First-principles data

Formula  Space group  Case  Method  Remark  Surface energy σ [J m-2]
MgIr2  P63/mmc  (10-10) surface, 8.9 Å film  MACE-MPA-0 (machine-learned potential)  -  1.7
(100)-oriented Rb2SiH5F surface  #107  11.4 Å thin film  r²SCAN  -  0.2
(100)-oriented GaAl4Sb5 surface  #119  8.7 Å thin film  PBEsol  -  0.6
(11-20)-oriented Al3BN2P2 surface  #156  4.9 Å thin film  vdW-DF-cx  doubtful: it includes the strain energy of another functional's geometry  1.2